DFT results

According to ωB97X-D3(BJ), an intermediate of the gas-phase ligand exchange Nb((CH3)3CN)(N(CH3)2)3 + Al(CH3)2Cl → Nb((CH3)3CN)(N(CH3)2)2Cl + Al(N(CH3)2)(CH3)2 (singlet, with both the old and the new bonds) has an interatomic distance R(Nb-N) for the bond cleaved during the reaction of 2.24 Å, a Mayer bond order of the reaction's scissile Nb–N bond of 0.49, an interatomic distance R(Al-Cl) for the bond cleaved during the reaction of 2.25 Å, a Mayer bond order of the reaction's scissile Al–Cl bond of 0.69, a separation of the niobium and chlorine atoms between which the reaction forms a bond of 2.70 Å and a MBO of the Nb–Cl bond that forms in the reaction of 0.49.